DFT results

r2SCAN on r2SCAN+rVV10 geometries predicts that a surface Cu atom (bonded to 8 Cu, and to O of the adsorbate; level with the adsorbate-free surface's top heavy atom; one of 6 alike) beside reacted H2O2 (split into 2 × OH (on Cu)) on bare (100)-oriented copper surface (adsorbed at a surface density of 0.99 × 10¹⁴ per cm²) (remark: other products may be lower) has a Bader charge of Cu (ground state) of 0.15 e and a Bader charge of Cu (with the core hole, counting its charge) of 0.62 e.

r2SCAN predicts that Cu(i) migration in tantalum nitride (Ta4N3) (I4/mmm, #139) (ordered-vacancy NaCl-type structure) has a Bader charge of Cu (in the lowest state) of -1.25 e, a magnetic moment of Cu (in the lowest state) of 0 μB, a relaxation volume (in the lowest state) of 11.3 Å³ and a shortest Cu-Ta distance (in the lowest state) of 2.30 Å.

r2SCAN predicts that an added Cu atom in NiSi (Pnma) (having taken the site of one Ni, which it pushed off) has a Bader charge of Cu of -0.07 e, a magnetic moment of Cu of 0 μB, a relaxation volume of 15.6 Å³, a shortest Cu-Si distance of 2.33 Å and a shortest Cu-Ni distance of 2.46 Å.

r2SCAN gives Cu diffusion by exchange with a vacancy in nickel silicide (Ni3Si) (Pm-3m, #221) (on the Ni sublattice, in a pair with one Ni vacancy) a Bader charge of Cu (at the transition state) of 0.00 e, a magnetic moment of Cu (at the transition state) of 0 μB, a relaxation volume (at the transition state) of -0.1 Å³, a shortest Cu-Ni distance (at the transition state) of 2.41 Å and a shortest Cu-Si distance (at the transition state) of 2.51 Å.